{"compound": "HfZn12", "space_group": "I4/mmm, no. 139", "method": "r2SCAN", "bare conduction-electron plasma energy Ep [eV]": 5.52, "minimum unscreened ħω_p over polarizations [eV]": 5.12, "lowest plasmon frequency [eV]": 12.93, "total solar absorptance of an opaque surface [%]": 37, "T_vis of a 10 nm film [%]": 12, "width of the energy range where the principal components of Re ε differ in sign [eV]": 0.00}
{"compound": "Y4Sb2TeSe", "space_group": "P2/m", "method": "r2SCAN+rVV10", "bare conduction-electron plasma energy Ep [eV]": 4.27, "minimum unscreened ħω_p over polarizations [eV]": 4.12, "lowest plasmon frequency [eV]": 1.37, "width of the transparent region above the plasmon frequency [eV]": 0.00, "total solar absorptance of an opaque surface [%]": 58, "T_vis of a 10 nm film [%]": 53}
{"compound": "Y2CuGa", "space_group": "Fm-3m, no. 225", "method": "r2SCAN", "bare conduction-electron plasma energy Ep [eV]": 3.10, "lowest plasmon frequency [eV]": 13.09, "total solar absorptance of an opaque surface [%]": 48, "T_vis of a 10 nm film [%]": 29, "average interband dielectric loss factor ε″ over the 800–2500 nm band": 30}
{"compound": "HfCu8Au3", "space_group": "R3m, no. 160", "method": "r2SCAN", "bare conduction-electron plasma energy Ep [eV]": 3.03, "minimum unscreened ħω_p over polarizations [eV]": 2.85, "plasmonic quality factor −ε1/ε2 at 633 nm": 0.25, "total solar absorptance of an opaque surface [%]": 33, "T_vis of a 10 nm film [%]": 22, "width of the energy range where the principal components of Re ε differ in sign [eV]": 0.00}
{"compound": "Ru5Si3", "space_group": "Pbam, no. 55", "method": "r2SCAN", "bare conduction-electron plasma energy Ep [eV]": 3.05, "minimum unscreened ħω_p over polarizations [eV]": 2.40, "total solar absorptance of an opaque surface [%]": 41, "T_vis of a 10 nm film [%]": 18, "width of the energy range where the principal components of Re ε differ in sign [eV]": 0.00, "average interband dielectric loss factor ε″ over the 800–2500 nm band": 43}
{"compound": "La2CuAl7", "space_group": "P-4m2, no. 115", "method": "r2SCAN", "bare conduction-electron plasma energy Ep [eV]": 2.69, "minimum unscreened ħω_p over polarizations [eV]": 2.39, "lowest plasmon frequency [eV]": 13.56, "plasmonic quality factor −ε1/ε2 at 633 nm": 0.14, "total solar absorptance of an opaque surface [%]": 37, "T_vis of a 10 nm film [%]": 17}
{"compound": "Y2ScAuO", "space_group": "P4/mmm, no. 123", "method": "r2SCAN", "bare conduction-electron plasma energy Ep [eV]": 2.89, "minimum unscreened ħω_p over polarizations [eV]": 2.75, "lowest plasmon frequency [eV]": 3.58, "width of the transparent region above the plasmon frequency [eV]": 0.00, "total solar absorptance of an opaque surface [%]": 49, "T_vis of a 10 nm film [%]": 27}
{"compound": "La2Sc2Ga2O", "space_group": "I4/mmm, no. 139", "method": "r2SCAN", "bare conduction-electron plasma energy Ep [eV]": 1.59, "minimum unscreened ħω_p over polarizations [eV]": 1.53, "lowest plasmon frequency [eV]": 12.63, "total solar absorptance of an opaque surface [%]": 49, "T_vis of a 10 nm film [%]": 32, "width of the energy range where the principal components of Re ε differ in sign [eV]": 0.00}
{"compound": "Ba3AgBi2O9", "space_group": "P-3m1, no. 164", "method": "r2SCAN", "bare conduction-electron plasma energy Ep [eV]": 2.52, "minimum unscreened ħω_p over polarizations [eV]": 1.99, "total solar absorptance of an opaque surface [%]": 64, "T_vis of a 10 nm film [%]": 61, "width of the energy range where the principal components of Re ε differ in sign [eV]": 0.26, "average interband dielectric loss factor ε″ over the 800–2500 nm band": 10}
{"compound": "Sr2BiPoO6", "space_group": "P21/c, no. 14", "method": "r2SCAN", "bare conduction-electron plasma energy Ep [eV]": 2.93, "minimum unscreened ħω_p over polarizations [eV]": 2.79, "lowest plasmon frequency [eV]": 1.26, "interband transition threshold [eV]": 2.39, "width of the transparent region above the plasmon frequency [eV]": 1.13, "total solar absorptance of an opaque surface [%]": 73}
{"compound": "Pt3ZnB", "space_group": "R-3m, no. 166", "method": "r2SCAN", "bare conduction-electron plasma energy Ep [eV]": 3.59, "minimum unscreened ħω_p over polarizations [eV]": 2.90, "lowest plasmon frequency [eV]": 19.52, "total solar absorptance of an opaque surface [%]": 40, "T_vis of a 10 nm film [%]": 19, "width of the energy range where the principal components of Re ε differ in sign [eV]": 0.00}
{"compound": "AcIrBeN", "space_group": "P4/nmm, no. 129", "method": "r2SCAN", "bare conduction-electron plasma energy Ep [eV]": 4.92, "minimum unscreened ħω_p over polarizations [eV]": 0.86, "lowest plasmon frequency [eV]": 12.26, "total solar absorptance of an opaque surface [%]": 42, "T_vis of a 10 nm film [%]": 42, "width of the energy range where the principal components of Re ε differ in sign [eV]": 1.59}
{"compound": "ZrCrB", "space_group": "P4/nmm, no. 129", "method": "r2SCAN", "bare conduction-electron plasma energy Ep [eV]": 4.19, "minimum unscreened ħω_p over polarizations [eV]": 2.82, "lowest plasmon frequency [eV]": 8.76, "plasmonic quality factor −ε1/ε2 at 633 nm": 0.10, "total solar absorptance of an opaque surface [%]": 40, "T_vis of a 10 nm film [%]": 19}
{"compound": "Y2Sc2CSb2", "space_group": "I4/mmm, no. 139", "method": "r2SCAN", "bare conduction-electron plasma energy Ep [eV]": 2.83, "minimum unscreened ħω_p over polarizations [eV]": 2.67, "lowest plasmon frequency [eV]": 15.59, "total solar absorptance of an opaque surface [%]": 58, "T_vis of a 10 nm film [%]": 45, "width of the energy range where the principal components of Re ε differ in sign [eV]": 0.00}
{"compound": "Ni2Zn5", "space_group": "P4/mbm, no. 127", "method": "r2SCAN", "bare conduction-electron plasma energy Ep [eV]": 6.53, "minimum unscreened ħω_p over polarizations [eV]": 5.52, "lowest plasmon frequency [eV]": 13.25, "total solar absorptance of an opaque surface [%]": 38, "T_vis of a 10 nm film [%]": 25, "width of the energy range where the principal components of Re ε differ in sign [eV]": 0.00}
{"compound": "PtBe", "space_group": "Pm-3m, no. 221", "method": "r2SCAN", "bare conduction-electron plasma energy Ep [eV]": 6.78, "lowest plasmon frequency [eV]": 23.00, "plasmonic quality factor −ε1/ε2 at 633 nm": 0.23, "total solar absorptance of an opaque surface [%]": 38, "T_vis of a 10 nm film [%]": 31, "average interband dielectric loss factor ε″ over the 800–2500 nm band": 21}
{"compound": "BaZnAl2", "space_group": "R3m, no. 160", "method": "r2SCAN", "bare conduction-electron plasma energy Ep [eV]": 3.75, "minimum unscreened ħω_p over polarizations [eV]": 2.93, "lowest plasmon frequency [eV]": 10.43, "plasmonic quality factor −ε1/ε2 at 633 nm": 0.06, "total solar absorptance of an opaque surface [%]": 42, "T_vis of a 10 nm film [%]": 25}
{"compound": "Y6Au5Sn", "space_group": "Cmmm, no. 65", "method": "r2SCAN", "bare conduction-electron plasma energy Ep [eV]": 3.61, "minimum unscreened ħω_p over polarizations [eV]": 3.31, "lowest plasmon frequency [eV]": 11.99, "plasmonic quality factor −ε1/ε2 at 633 nm": 0.09, "total solar absorptance of an opaque surface [%]": 43, "T_vis of a 10 nm film [%]": 36}
{"compound": "LaMgZn2Si2", "space_group": "P-3m1, no. 164", "method": "r2SCAN", "bare conduction-electron plasma energy Ep [eV]": 5.02, "minimum unscreened ħω_p over polarizations [eV]": 3.52, "lowest plasmon frequency [eV]": 13.92, "total solar absorptance of an opaque surface [%]": 44, "T_vis of a 10 nm film [%]": 22, "width of the energy range where the principal components of Re ε differ in sign [eV]": 0.00}
{"compound": "Ti4CN3", "space_group": "P2/c, no. 13", "method": "r2SCAN", "bare conduction-electron plasma energy Ep [eV]": 5.18, "minimum unscreened ħω_p over polarizations [eV]": 3.25, "lowest plasmon frequency [eV]": 2.17, "width of the transparent region above the plasmon frequency [eV]": 0.00, "plasmonic quality factor −ε1/ε2 at 633 nm": 1.4, "total solar absorptance of an opaque surface [%]": 36}
{"compound": "Sc2VC2", "space_group": "C2/c, no. 15", "method": "r2SCAN", "bare conduction-electron plasma energy Ep [eV]": 2.56, "minimum unscreened ħω_p over polarizations [eV]": 2.21, "lowest plasmon frequency [eV]": 13.79, "total solar absorptance of an opaque surface [%]": 55, "T_vis of a 10 nm film [%]": 40, "width of the energy range where the principal components of Re ε differ in sign [eV]": 0.00}
{"compound": "U4Al7Si5", "space_group": "I4/mmm, no. 139", "method": "r2SCAN", "bare conduction-electron plasma energy Ep [eV]": 2.24, "minimum unscreened ħω_p over polarizations [eV]": 2.18, "lowest plasmon frequency [eV]": 16.68, "plasmonic quality factor −ε1/ε2 at 633 nm": 0.16, "total solar absorptance of an opaque surface [%]": 38, "T_vis of a 10 nm film [%]": 22}
{"compound": "CaMg2AgAu4", "space_group": "R-3m, no. 166", "method": "r2SCAN", "bare conduction-electron plasma energy Ep [eV]": 5.81, "minimum unscreened ħω_p over polarizations [eV]": 4.77, "lowest plasmon frequency [eV]": 7.87, "plasmonic quality factor −ε1/ε2 at 633 nm": 1.2, "total solar absorptance of an opaque surface [%]": 24, "T_vis of a 10 nm film [%]": 32}
{"compound": "TiAu2Zn6", "space_group": "C2/m, no. 12", "method": "r2SCAN", "bare conduction-electron plasma energy Ep [eV]": 5.18, "minimum unscreened ħω_p over polarizations [eV]": 5.00, "lowest plasmon frequency [eV]": 12.22, "plasmonic quality factor −ε1/ε2 at 633 nm": 0.01, "total solar absorptance of an opaque surface [%]": 35, "T_vis of a 10 nm film [%]": 15}
{"compound": "TiGeSi", "space_group": "C2/c, no. 15", "method": "r2SCAN", "bare conduction-electron plasma energy Ep [eV]": 5.18, "minimum unscreened ħω_p over polarizations [eV]": 4.96, "lowest plasmon frequency [eV]": 18.88, "total solar absorptance of an opaque surface [%]": 45, "T_vis of a 10 nm film [%]": 22, "width of the energy range where the principal components of Re ε differ in sign [eV]": 0.00}
{"compound": "Ba2Ge2Bi", "space_group": "Cmmm, no. 65", "method": "r2SCAN+rVV10", "bare conduction-electron plasma energy Ep [eV]": 3.11, "minimum unscreened ħω_p over polarizations [eV]": 2.84, "lowest plasmon frequency [eV]": 11.46, "total solar absorptance of an opaque surface [%]": 55, "T_vis of a 10 nm film [%]": 34, "width of the energy range where the principal components of Re ε differ in sign [eV]": 0.00}
{"compound": "NbPd6Al", "space_group": "P4/mmm", "method": "r2SCAN", "bare conduction-electron plasma energy Ep [eV]": 2.47, "minimum unscreened ħω_p over polarizations [eV]": 2.38, "total solar absorptance of an opaque surface [%]": 37, "T_vis of a 10 nm film [%]": 10, "width of the energy range where the principal components of Re ε differ in sign [eV]": 0.00, "average interband dielectric loss factor ε″ over the 800–2500 nm band": 40}
{"compound": "Zr2NiAl3", "space_group": "R-3m, no. 166", "method": "r2SCAN", "bare conduction-electron plasma energy Ep [eV]": 2.02, "minimum unscreened ħω_p over polarizations [eV]": 1.75, "lowest plasmon frequency [eV]": 17.00, "plasmonic quality factor −ε1/ε2 at 633 nm": 0.01, "total solar absorptance of an opaque surface [%]": 44, "T_vis of a 10 nm film [%]": 28}
{"compound": "URh6Pb", "space_group": "P4/mmm, no. 123", "method": "r2SCAN", "bare conduction-electron plasma energy Ep [eV]": 4.20, "minimum unscreened ħω_p over polarizations [eV]": 4.14, "plasmonic quality factor −ε1/ε2 at 633 nm": 0.01, "total solar absorptance of an opaque surface [%]": 36, "T_vis of a 10 nm film [%]": 15, "width of the energy range where the principal components of Re ε differ in sign [eV]": 0.00}
{"compound": "Sc2InC", "space_group": "R-3m, no. 166", "method": "r2SCAN", "bare conduction-electron plasma energy Ep [eV]": 3.79, "minimum unscreened ħω_p over polarizations [eV]": 1.16, "lowest plasmon frequency [eV]": 5.51, "total solar absorptance of an opaque surface [%]": 48, "T_vis of a 10 nm film [%]": 33, "width of the energy range where the principal components of Re ε differ in sign [eV]": 0.05}
{"compound": "TiAu2Zn2", "space_group": "Cmcm, no. 63", "method": "r2SCAN", "bare conduction-electron plasma energy Ep [eV]": 3.78, "minimum unscreened ħω_p over polarizations [eV]": 2.39, "lowest plasmon frequency [eV]": 12.40, "total solar absorptance of an opaque surface [%]": 44, "T_vis of a 10 nm film [%]": 26, "width of the energy range where the principal components of Re ε differ in sign [eV]": 0.00}
{"compound": "La2Ir3Si5", "space_group": "Ibam, no. 72", "method": "r2SCAN", "bare conduction-electron plasma energy Ep [eV]": 2.37, "minimum unscreened ħω_p over polarizations [eV]": 2.13, "lowest plasmon frequency [eV]": 16.33, "total solar absorptance of an opaque surface [%]": 50, "T_vis of a 10 nm film [%]": 34, "width of the energy range where the principal components of Re ε differ in sign [eV]": 0.00}